Computed values

## InAs in F-43m, Si on In's site at the coherent twin boundary on (111), a rotation twin, charge +1
r2SCAN meta-GGA results
remark: not checked against measurements
dopant segregation energy at the site closest to the fault plane, taken from the side of the polar fault with the lower dopant energy, negative values meaning segregation is favored: 0.030 eV
minimum segregation energy over sites near the planar fault, for the side of the polar fault on which the defect has the lower energy, negative if bound to the fault: -0.012 eV

## Ni-terminated δ-Ni$_{2}$Si(100) with O substituted for one Si atom 3.1 Å below the surface, axes b < a < c, O relaxes off the site
rev-vdW-DF2 results
remark: this method missed its lab check on pure metals
segregation energy ΔE$_{seg}$ referenced to a like site 3.5 Å beneath the surface (negative values favour this site): -0.07 eV

## cubic Nb in Im$\bar{3}$m, V replacing Nb at the coherent twin interface with (112) twin plane, after sliding sideways from the ideal structure
RPBE on r2SCAN geometries results
remark: not checked against measurements; the reference site may not be converged; this method finds another magnetic state
E$_{seg}$ at the site nearest the fault plane, negative for binding: -0.036 eV

## Ru in Fm-3m, Os on Ru's site at the intrinsic stacking fault on (111)
RPBE on rescaled r2SCAN geometries (VASP) results
remark: not checked against measurements
E$_{seg}$ at the site nearest the fault plane, negative for binding: -0.007 eV

## GaP in F-43m, Tl on Ga's site at the antiphase boundary on (110), after sliding sideways from the ideal structure, charge 0
r2SCAN (VASP) results
remark: not checked against measurements; the reference site may not be converged
E$_{seg}$ at the site nearest the fault plane, negative for binding: -0.270 eV

## cubic W in Im$\bar{3}$m, Bi_W at the unstable stacking fault along the 1/2[11$\bar{1}$] slip path on (112)
r2SCAN meta-GGA results
remark: not checked against measurements
E$_{seg}$ at the site nearest the fault plane, negative for binding: -1.718 eV

## cubic NiAl in Pm$\bar{3}$m, substitutional V on the Al sublattice at an anti-phase boundary on (110), with a shift of 1/2[1-11], after sliding sideways from the ideal structure
r2SCAN meta-GGA results
remark: not checked against measurements
E$_{seg}$ at the site nearest the fault plane, negative for binding: -0.147 eV

## Pt in Fm-3m, Se on Pt's site at the coherent twin boundary on (111)
RPBE on r2SCAN geometries results
remark: not checked against measurements; a lower structure may be missing
E$_{seg}$ at the site nearest the fault plane, negative for binding: -0.106 eV

## cubic Cu in Fm$\bar{3}$m, Cd_Cu at the unstable stacking fault along the 1/2[1$\bar{1}$0] slip path on (110)
r2SCAN meta-GGA results
remark: not checked against measurements
E$_{seg}$ at the site nearest the fault plane, negative for binding: -0.133 eV

## cubic Si in Fd$\bar{3}$m, interstitial argon atom at an extrinsic-type stacking fault lying in the (111) plane, charge 0
r2SCAN (VASP) results
remark: not checked against measurements
segregation energy E$_{seg}$ for the most favourable site at or adjacent to the fault (negative for binding): -1.728 eV

## one Ge atom filling a single Si vacancy in the uppermost plane of the Co/Si-terminated CoSi (100) facet
RPBE on rescaled rev-vdW-DF2 geometries results
remark: the same calculation in rev-vdW-DF2 missed its lab check on pure metals
segregation energy ΔE$_{seg}$ referenced to a like site 4.4 Å beneath the surface (negative values favour this site): -0.79 eV

## hexagonal SiC in P6$_{3}$mc, one Sb atom replacing one Si atom at the (4,2)-type single Shockley SF on (0001), 6H polytype, Zhdanov numbers counted towards the Si face, charge +1
r2SCAN meta-GGA results
remark: not checked against measurements
dopant segregation energy at the site closest to the fault plane, taken from the side of the polar fault with the lower dopant energy, negative values meaning segregation is favored: 0.058 eV
minimum segregation energy over sites near the planar fault, for the side of the polar fault on which the defect has the lower energy, negative if bound to the fault: 0.007 eV